Computed values

| compound | system | functional | remark | result |
|---|---|---|---|---|
| a free-standing (001) film of 6 cation layers cut from antipolar orthorhombic (Pbca) Hf0.5Zr0.5O2 | indexed on a 10.0 × 5.2 × 5.1 Å cell, Hf and Zr in alternate planes, bare, doped with 2 Gd for Hf and 1 O vacancy per 53 Å² cell, dopants in the middle layers | r²SCAN+rVV10 | not checked against measurements; the doped film is only metastable | mean change on doping in the bond vectors of cation layer 1, counted from the surface, mean of both faces 0.22 angstrom; mean change on doping in the bond vectors of cation layer 2, counted from the surface, mean of both faces 0.20 angstrom; mean change on doping in the bond vectors of cation layer 3, counted from the surface, mean of both faces 0.29 angstrom |
| a free-standing (10-10) film of 6 cation layers cut from wurtzite (P63mc) ZnO | 2×1 cell, bare, doped with 1 Be for Zn per 34 Å² cell, dopants in the second cation layer | r²SCAN+rVV10 | not checked against measurements | average change in bond vectors upon doping, cation layer 1 counted from the surface near the dopants 0.12 angstrom; average change in bond vectors upon doping, cation layer 2 counted from the surface near the dopants 0.20 angstrom; average change in bond vectors upon doping, cation layer 3 counted from the surface near the dopants 0.06 angstrom; average change in bond vectors upon doping, cation layer 4 counted from the surface near the dopants 0.03 angstrom; average change in bond vectors upon doping, cation layer 5 counted from the surface near the dopants 0.01 angstrom; average change in bond vectors upon doping, cation layer 6 counted from the surface near the dopants 0.01 angstrom |